Computed values

Task: estimate the r²SCAN+U result for double perovskite Ca₂CoTeO₆.
Answer: phonon mean free path at 50% cumulative lattice thermal conductivity at 300 K (BTE, r2SCAN+U) 24.8 nm and Γ_4ph/Γ_total of heat-carrying phonons at 300 K (r2SCAN+U, BTE) 8.9 %

Task: estimate the r²SCAN+U result for tenorite (cupric oxide).
Answer: phonon mean free path at 50% cumulative lattice thermal conductivity at 300 K (BTE, r2SCAN+U) 70.0 nm and Γ_4ph/Γ_total of heat-carrying phonons at 300 K (r2SCAN+U, BTE) 7.5 %

Task: estimate the r²SCAN+U result for MgCoO₂ (space group P2₁/m).
Answer: phonon mean free path at 50% cumulative lattice thermal conductivity at 300 K (BTE, r2SCAN+U) 58.9 nm, Γ_4ph/Γ_total of heat-carrying phonons at 300 K (r2SCAN+U, BTE) 5.0 % and enhancement of lattice thermal conductivity by isotopic purification at 300 K (r2SCAN+U) 1.2 %

Task: estimate the r²SCAN+U result for nickel metavanadate (space group P1̄).
Answer: phonon mean free path at 50% cumulative lattice thermal conductivity at 300 K (BTE, r2SCAN+U) 33.9 nm and Γ_4ph/Γ_total of heat-carrying phonons at 300 K (r2SCAN+U, BTE) 5.0 %

Task: estimate the r²SCAN+U result for Sm₂MnTiO₆ (space group P2₁/c).
Answer: phonon mean free path at 50% cumulative lattice thermal conductivity at 300 K (BTE, r2SCAN+U) 49.4 nm, Γ_4ph/Γ_total of heat-carrying phonons at 300 K (r2SCAN+U, BTE) 10.0 % and normalised phonon thermal conductivity κ_ph/κ_ph,bulk at grain size d = 50 nm and T = 300 K (r2SCAN+U) 58.9 %

Q: What does r²SCAN+U give for Sr₃CuMnO₆ (space group C2/c)?
A: The phonon mean free path at 50% cumulative lattice thermal conductivity at 300 K (BTE, r2SCAN+U) is 40.7 nm and the Γ_4ph/Γ_total of heat-carrying phonons at 300 K (r2SCAN+U, BTE) is 3.3 %.

Q: What does r²SCAN+U give for CaCuF₄ (space group I4/mcm)?
A: The phonon mean free path at 50% cumulative lattice thermal conductivity at 300 K (BTE, r2SCAN+U) is 26.4 nm and the Γ_4ph/Γ_total of heat-carrying phonons at 300 K (r2SCAN+U, BTE) is 11.8 %.

Q: What does r²SCAN+U give for SrCoF₅ (space group P2₁/c)?
A: The phonon mean free path at 50% cumulative lattice thermal conductivity at 300 K (BTE, r2SCAN+U) is 7.8 nm and the Γ_4ph/Γ_total of heat-carrying phonons at 300 K (r2SCAN+U, BTE) is 14.8 %.

Q: What does r²SCAN+U give for Mg₂FeO₄ (space group Cmmm)?
A: The phonon mean free path at 50% cumulative lattice thermal conductivity at 300 K (BTE, r2SCAN+U) is 27.9 nm and the Γ_4ph/Γ_total of heat-carrying phonons at 300 K (r2SCAN+U, BTE) is 4.1 %.

Q: What does r²SCAN+U give for Hg₂Mn₃O₈ (space group C2/m)?
A: The phonon mean free path at 50% cumulative lattice thermal conductivity at 300 K (BTE, r2SCAN+U) is 23.8 nm and the Γ_4ph/Γ_total of heat-carrying phonons at 300 K (r2SCAN+U, BTE) is 8.0 %.

Task: estimate the r²SCAN+U result for FeIrO₄ (space group I4₁md).
Answer: phonon mean free path at 50% cumulative lattice thermal conductivity at 300 K (BTE, r2SCAN+U) 75.6 nm and Γ_4ph/Γ_total of heat-carrying phonons at 300 K (r2SCAN+U, BTE) 3.7 %

Task: estimate the r²SCAN+U result for bunsenite (nickel oxide).
Answer: phonon mean free path at 50% cumulative lattice thermal conductivity at 300 K (BTE, r2SCAN+U) 161.3 nm, Γ_4ph/Γ_total of heat-carrying phonons at 300 K (r2SCAN+U, BTE) 9.3 % and normalised phonon thermal conductivity κ_ph/κ_ph,bulk at grain size d = 50 nm and T = 300 K (r2SCAN+U) 36.3 %